Crystal  Space group  Case  Method  Result
MoSb2  Pnnm, orthorhombic  (001)-plane biaxial strain: +1.6%, cell clamped out of plane  PET-OMat-S (machine-learned potential)  energy relative to the unstrained structure 6.107 meV atom⁻¹; mean in-plane normal stress in the tension-positive convention 2.232 GPa
In3Ga3WO12  R3, rhombohedral  +2% isotropic strain within the (0001) plane  PBE  energy relative to the unstrained structure 3.544 meV atom⁻¹; mean in-plane normal stress in the tension-positive convention 2.376 GPa
Ti2CN  Pmmn, orthorhombic  +0.8% [010] uniaxial strain  GFN1-xTB (tight binding)  energy relative to the unstrained structure 0.689 meV atom⁻¹; axial stress under uniaxial loading (tensile positive) 2.592 GPa
W2Mo2S5Se3  P3m1, trigonal  +1.2% isotropic strain within the (0001) plane  PET-MAD-S 1.6+D3(BJ) (machine-learned potential)  energy relative to the unstrained structure 4.568 meV atom⁻¹; mean in-plane normal stress in the tension-positive convention 3.126 GPa
Cd2SSe  R3m, rhombohedral  +1.8% [11-20]/[0001] shear strain  Stillinger-Weber (force field)  energy relative to the unstrained structure 0.888 meV atom⁻¹; stress in shear 0.605 GPa
NaNbO3  R3m  +3.6% biaxial strain in the (11-20) plane, other dimensions held  PBE  energy relative to the unstrained structure 23.47 meV atom⁻¹; mean in-plane normal stress in the tension-positive convention 7.254 GPa
TaNbAsP  Imm2, orthorhombic  (100)-plane biaxial strain: -2.4%, cell clamped out of plane  PBEsol  energy relative to the unstrained structure 28.22 meV atom⁻¹; mean in-plane normal stress in the tension-positive convention -11.91 GPa
In4AsN3  P-43m, cubic  +0.75% [001] uniaxial strain  CHGNet 0.3.0 (machine-learned potential)  energy relative to the unstrained structure 0.075 meV atom⁻¹; axial stress under uniaxial loading (tensile positive) 0.184 GPa
tetragonal rutile SnO2  -  -0.8% isotropic strain within the (001) plane  rigid-ion Morse (force field)  energy relative to the unstrained structure 1.979 meV atom⁻¹; mean in-plane normal stress in the tension-positive convention -3.345 GPa
SrCaHf2O6  I-42m, tetragonal  -1.2% isotropic strain within the (001) plane  LDA  energy relative to the unstrained structure 3.871 meV atom⁻¹; mean in-plane normal stress in the tension-positive convention -4.188 GPa
SnCdSe2  P4/mmm  +2.4% uniaxial strain along [001]  r2SCAN  energy relative to the unstrained structure 4.427 meV atom⁻¹; axial stress under uniaxial loading (tensile positive) 2.365 GPa
Sc2In2AlN5  I4mm, tetragonal  uniaxially strained by +2.4% along [001], zero transverse strain  PBE  energy relative to the unstrained structure 4.656 meV atom⁻¹; axial stress under uniaxial loading (tensile positive) 5.306 GPa